DFT results

SrAg2GeSi in I4mm, (100) surface, 8.7 Å film
functional: GGA-PBEsol
computed electronic band gap: 0.0 eV

MgPb2S2Se in P-3m1, No. 164, neutral Pb on the S site, 24-atom cell
functional: HSE
remark: doubtful: the moment doesn't fit the electron count, so bands are partly filled on this k-mesh
computed occupied-unoccupied gap: 0.000 eV
total magnetic moment per cell: 1.768 μB
largest on-site spin moment: 0.394 μB

KCuH2(110) slab in C2/m, No. 12, 4.2 Å film
functional: r²SCAN
ionization potential (IP): 3.5 eV

Ni2CuIn2 in P-3m1
functional: GGA-PBEsol
atomic volume: 15 Å³ per atom

V4Mo3 in R-3m, No. 166, neutral vanadium vacancy (site 2 of 2), 28-atom cell, V-rich
functional: HSE
remark: doubtful: it includes the strain energy of another functional's geometry
formation energy E_f: 4.0 eV

Rb2CdZn2S4 in C2/m, neutral Cd vacancy, 36-atom cell
functional: HSE
computed widest band gap in the vicinity of the Fermi level: 2.997 eV
computed occupied-unoccupied gap: 0.000 eV

VW3Cr4(110) slab in P4/mmm, No. 123, 10.5 Å film
functional: r2SCAN+rVV10
vacuum work function: 4.9 eV

Y3PdZn2 in P4/mmm, No. 123, neutral Pd vacancy, 24-atom cell, from the pure elements
functional: GGA-PBEsol
formation energy E_f: 2.3 eV

ZrRuIn, (010) film, about 12 Å thick ({001} on the underlying tetragonal axes), with Ga for the outermost In
functional: GGA-PBEsol
vacuum work function: 3.4 eV

ZnSb2(001) slab in P2_1/c, No. 14, 12.9 Å film
functional: GGA-PBEsol
remark: doubtful: this method may have relaxed the cell to another structure than the given one
computed direct band gap: 0.554 eV

KNa2Au3P2 in R-3m, No. 166
functional: PET-OMAD-S+D3(BJ) (machine-learned potential)
bulk modulus: 43 GPa

AlNbO4 in C2/c, No. 15
functional: GGA-PBEsol
remark: doubtful
CBM effective mass: 3.80 mₑ

LaH2F in P6_3mc, No. 186
functional: DD-r2SCANH
computed electronic band gap: 4.5 eV

CuAl7 in P1, neutral C interstitial, 32-atom cell, Cu-rich
functional: SevenNet-0 (machine-learned potential)
formation energy E_f: 1.0 eV

orthorhombic LaYbO3(100) slab in Pnma, No. 62, 9.0 Å film
functional: HSE
computed electronic band gap: 0.0 eV

Fe4Rh5Cu(101) slab in P4/mmm, No. 123, 8.8 Å film
functional: r²SCAN
net magnetic moment μ: 1.9 Bohr magnetons per atom